DFT results

Cu<sub>3</sub>SbSe<sub>4</sub> in I-42m, No. 121, point defect Co<sub>Sb</sub>, 1 in 4 / rMS-RPBEl / density of states within about 0.4 eV of the Fermi level 0.460 states/eV per atom / spin polarisation near the Fermi level 4.12 % / net spin moment of the cell 1.278 μB / largest spin moment on one atom 1.956 μB